Simulation summary

When the reaction O-H* + Ru(EtCp)2 → O-Ru(EtCp)* + EtCpH (Ru(EtCp)2 = bis(ethylcyclopentadienyl)ruthenium) at a full inhibitor layer of trimethoxy(phenyl)silane (bound by SiPh(OMe)3 + H* → SiC8H11O2* + CH4O; 2.1 per nm²), less one molecule per cell, on amorphous SiO2 with 4.1 OH per nm² (1.45 nm² cell, gas at 10 Pa) is calculated with transition-state theory on ωB97M-V//r2SCAN+rVV10 (remark: not checked against measurements; one patch of a glass that a learned potential made; the product can fall back, so it assumes a further step that takes 1 s; the reference layer relaxed to a lower form; the slab has a lower form; with estimated vibrations), the log10 of net reaction events per site per second at 150 °C, disregarding competing reactions is -19.6, the log10 of net reaction events per site per second at 250 °C, disregarding competing reactions is -18.0 and the log10 of net reaction events per site per second at 350 °C, disregarding competing reactions is -15.0.